orthorhombic Ga7C (Fmm2, No. 42)
functional: r²SCAN
density: 5.68 g/cm³
energy above competing phases: 43 meV/atom
cohesive energy: 3.39 eV/atom
states at Fermi level: 0.17 per eV per atom